Computed values

crystal; space group; system; theory; remark; result
gaseous HfF4(OMe2); -; name: (dimethyl ether)tetrafluorohafnium; binary-encounter-Bethe (BEB) theory on G0W0 levels//ωB97X-D3(BJ); not checked against measurements; "electron-impact ionization rate coefficient (Maxwellian electrons, kT = 2 eV) 7.2e-17 m³/s; electron-impact ionization rate coefficient (Maxwellian electrons, kT = 3 eV) 1e-15 m³/s; electron-impact ionization rate coefficient (Maxwellian electrons, kT = 5 eV) 1e-14 m³/s; electron-impact ionization rate coefficient (Maxwellian electrons, kT = 10 eV) 7.5e-14 m³/s"
gas-phase dissociation La(SiMe3)Cl2⁺ → La(SiMe3)Cl + Cl⁺; -; -; ωB97M-V//ωB97X-D3(BJ); not checked against measurements; dissociation energy at 0 K 11.69 eV
the reactant complex of the gas-phase oxidative addition RhCl3 + HBr → RhHBrCl3; -; singlet; ωB97M-V//ωB97X-D3(BJ); "not checked against measurements; a ground state's spin is unsure"; enthalpy at 298 K relative to the separated reactants -50.6 kJ/mol
a-InZnO (In:Zn = 1:1); -; "O atom (bonded to 3 In and 1 Zn; 2.76 Å from the defect) at an O vacancy (charge +2; the missing O was bonded to 2 In and 2 Zn; nearest metals In at 2.4 Å, In at 2.7 Å, Zn at 2.7 Å, Zn at 2.7 Å and Zn at 2.7 Å)"; LAK on r2SCAN geometries; "such values missed their lab check; a learned potential made the glass"; quadrupole coupling C_Q of ¹⁷O -3.51 MHz
monoclinic HfO2; P21/c; Ca on Hf's site next to a vacancy of O, charge +1, spin 1/2, on the O site with 3 Hf at a mean 2.08 Å, about C1 symmetry, nucleus: Hf with 7 O at 2.04 to 2.23 Å, 2.23 Å from the atom with the most spin; HSE06; "this charge is never the stable one; the isotropic part lacks core polarization"; "principal ¹⁷⁷Hf hyperfine value (smallest in size) -16.4 MHz; principal ¹⁷⁷Hf hyperfine value (middle in size) -17.1 MHz; principal ¹⁷⁷Hf hyperfine value (largest in size) -18.6 MHz"
Br at the bcc Mo Σ9 (114)[1-10] symmetric tilt GB; -; solute on the most highly compressed Mo site, 0.84 nm² of boundary per solute atom; r2SCAN; this method missed its lab check; segregation energy from a substitutional site in bulk Mo (negative if bound) -1.65 eV
an O vacancy holding one H in amorphous In-Si-Zn oxide (In:Si:Zn = 3:1:2); -; charge -1, with H bonded to In at 1.81 Å, In at 1.98 Å, and 2.19 Å from the nearest O; r2SCAN; "a learned potential made the glass; this method's wavenumbers just missed their lab check"; "highest harmonic wavenumber of H 1643 cm-1; Bader charge of H -0.44 e"
reaction SiH3Cl* → SiH3* + Cl* on Ni-terminated δ-Ni2Si(100) (axes b < a < c) precovered with 5.7 CO per nm²; -; in-plane cell area 1.05 nm²; r2SCAN+rVV10//rev-vdW-DF2; "the same calculation in rev-vdW-DF2 missed its lab check on clean surfaces' barriers; the barrier may be too high, as the path starts above the reactants' lowest state; the layer rearranges into a higher form than its reference, and a lower one may exist; no saddle was found on the path"; "energy of the proposed path's top relative to the gas-phase reactant -0.72 eV; energy of the proposed path's top less that on the clean surface, both relative to the gas 0.78 eV"
hafnon (HfO4Si); -; P_Si–B_Si pair, most favourable atomic arrangement for each defect charge; r2SCAN; "the pair may not be bound; not checked against measurements"; "transition level above valence band (0/-2) 5.12 eV; pressure coefficient of the transition level's height above the valence band (0/-2) 24 meV/GPa; pressure coefficient of the transition level's depth below the conduction band (0/-2) 1 meV/GPa"
Pd in place of one Rh atom 4.3 Å below the Rh(111) surface; -; -; RPBE on rescaled rev-vdW-DF2 geometries; the same calculation in rev-vdW-DF2 missed its lab check on pure metals; substitution energy (Pd taken from solid Pd, Rh returned to solid Rh) 0.31 eV
(0001)-oriented β-Si3N4 with 6.0 NH2 and 6.0 NH surface species per nm²; -; "band of the N-H stretch of hydrogen-bonded NH2 bonded to Si (the higher in wavenumber of 2 such; one mode per cell) at the reacting site after the step N-HfCl(NH2)2* + NH3 → N-Hf(NH2)3* + HCl (earlier: HfCl4 binds at N-H and loses Cl as HCl, then NH3 replaces the grafted group's Cl with NH2, releasing HCl (twice)), in-plane cell area of 1.5 nm²"; r2SCAN+rVV10; "such values missed their lab check in r2SCAN+rVV10; the product may have lower forms; rough for a hydrogen-bonded group"; anharmonic wavenumber (Morse estimate) 3154 cm-1
GaN; -; V_Ga–Ca_Ga pair, spin magnetic moments of 1 and 2 μB in charge states -1 and -2, respectively, metastable in charge state -2; HISS; "one charge is never the lowest (negative U); the pair isn't bound at some charges; such barriers missed their lab check, and real ones can be far lower"; "classical capture barrier from the configuration-coordinate curves (electron capture at charge -1) 0.09 eV; Marcus capture barrier (electron capture at charge -1) 0.08 eV; Marcus capture barrier (hole capture at charge -2) 1.36 eV"
Ni(001)/P4mm-PbZr0.5Ti0.5O3(001)/Ni(001) junction in short circuit; -; 17 cation planes thick, ending in PbO, ordered alloy, fcc Ni strained to fit the film, single domain, planes counted from the interface that the polarization points away from; r2SCAN+rVV10; "not checked against measurements; an interface reacted"; "out-of-plane polar cation-anion offset in cation plane 1 0.90 Å; out-of-plane polar cation-anion offset in cation plane 2 0.38 Å; out-of-plane polar cation-anion offset in cation plane 3 0.47 Å; out-of-plane polar cation-anion offset in cation plane 4 0.35 Å; out-of-plane polar cation-anion offset in cation plane 5 0.49 Å; out-of-plane polar cation-anion offset in cation plane 6 0.36 Å"
a-InGaO (In:Ga = 1:5); -; "Ga atom (bonded to 5 O; 3.25 Å from the defect) at interstitial H (charge -1; as H on metal; nearest metals Ga at 1.6 Å, In at 2.3 Å, Ga at 3.0 Å, In at 3.1 Å and Ga at 3.2 Å)"; HSE06 on r2SCAN geometries; "such values missed their lab check; a learned potential made the glass; usually not the lowest form at this charge; the sign means little, as η is near 1"; quadrupole coupling C_Q of ⁷¹Ga -8.2 MHz
HBr attack on an Al(OH)2(H2O)-PH2 cluster representing AlP with Al–P bond rupture in aqueous medium; -; 3 additional explicit water molecules, 1 M preassociated etchant, incoming ligand binds to the metal first; ωB97M-V/SMD//B3LYP-D4; "this method missed its lab check; includes the metal's uptake of water; the metal may hold too few waters"; "Gibbs energy of the reactant complex relative to the separated reactants (25 °C) -20.0 kJ/mol; Gibbs energy of the first transition state relative to the separated reactants (H transfer, 25 °C) 20.7 kJ/mol; Gibbs energy of the first intermediate relative to the separated reactants (with the bond whole and no new group other than water on the metal, 25 °C) -84.3 kJ/mol; Gibbs energy of the second transition state relative to the separated reactants (Al-Br forms, 25 °C) -43.6 kJ/mol; Gibbs energy of the second intermediate relative to the separated reactants (with the bond whole and a new group other than water on the metal, 25 °C) -57.7 kJ/mol; Gibbs energy of the product complex relative to the separated reactants (25 °C) -86.4 kJ/mol"
the aqueous oxidation of the Ge-Si bond of Ge(OH)-Si at a corner of a ten-atom cage cut from silicon and capped with H, as on a (111) face, with Si elsewhere (a cluster model of SiGe) by peracetic acid; -; 3 further explicit waters, etchant at 1 mol/L, multistep oxidation; ωB97M-V/C-PCM//B3LYP-D4; this method missed its lab check; "Gibbs energy of the reactant complex relative to the separated reactants (25 °C) 21.7 kJ/mol; Gibbs energy of the first transition state relative to the separated reactants (Si-O forms, 25 °C) 81.3 kJ/mol; Gibbs energy of the intermediate relative to the separated reactants (with the bond whole, 25 °C) 53.5 kJ/mol; Gibbs energy of the second transition state relative to the separated reactants (Ge-O forms, Ge-Si breaks and O-O breaks, 25 °C) 75.4 kJ/mol; Gibbs energy of the product complex relative to the separated reactants (25 °C) -407.2 kJ/mol"
adsorbed NH2NH on Ru(0001) with preadsorbed CH2CHCHCH2 at 2.0 per nm²; -; in-plane cell area 1.02 nm²; rev-vdW-DF2; this method missed its lab check on clean surfaces; "formation energy (against NH3(g) and H2(g)) 0.47 eV; change in adsorption energy from the clean surface (positive if weaker) 0.43 eV"
amorphous ZrF4; -; reaction Zr* + 4 F* + 2 SiH4(g) → Zr vacancy + ZrH2F2(g) + 2 SiH3F(g) at a top Zr atom (originally bonded to 6 F), 1.39 nm² cell; ωB97M-V//r2SCAN+rVV10; "r2SCAN+rVV10 missed its lab check on which materials etch; one site of one small amorphous model"; overall reaction energy per atom removed 5.13 eV
gaseous GaCl2(NiPr2); -; name: dichloro(diisopropylamido)gallium; binary-encounter-Bethe (BEB) theory on G0W0 levels//ωB97X-D3(BJ); this method missed its lab check; peak total electron-impact ionization cross section 28.8 Å²
gas-phase abstraction pathway from AlF3 + GeH3 to AlF2 + GeH3F; -; -; PW6B95-D3(BJ)//ωB97X-D3(BJ); -; reaction enthalpy at 298 K 106.4 kJ/mol
gas-phase dissociative electron attachment e⁻ + GeMe3Et → GeMe2Et + CH3⁻; -; -; CCSD(T)//ωB97X-D3(BJ); not checked against measurements; thermochemical threshold energy at 0 K 3.43 eV
Ni on Si's site near the interface of pseudomorphic Si0.75Ge0.25 on Si(001); -; 1.9 Å into Si from interface 1, 4-fold Si-coordinated site; HISS; "one site in one model; one charge is only metastable"; "transition level above valence band of Si0.75Ge0.25 (+2/+1) -0.36 eV; transition level above valence band of Si0.75Ge0.25 (+1/0) -0.11 eV"
reaction 9 Cu(P(CH3)3)(acac)(g) + 13 Al(CH3)3(g) → Cu9Al4(s) + 9 Al(acac)(CH3)2(g) + 9 P(CH3)3(g) + 21 CH3(g); -; acac: acetylacetonate; rev-vdW-DF2; this method missed its lab check, putting depositions too far uphill; "electronic reaction energy 13.90 eV; reaction free energy with each gas at 1 bar (200 °C) 2.53 eV; reaction free energy with each gas at 1 bar (300 °C) 0.57 eV; reaction free energy with each gas at 1 bar (400 °C) -1.36 eV"
AlN; -; Sn_Al, charge 0, spin 1/2, about Cs symmetry, nucleus: Al with 4 N at 1.89 to 1.90 Å, 5.22 Å from the atom with the most spin; DD-PBE0 on HSE06 geometries; this charge is never the stable one; "quadrupole coupling eQVzz/h of ²⁷Al 1.82 MHz; net spin on the atom (in its Voronoi cell) 0.003 electrons"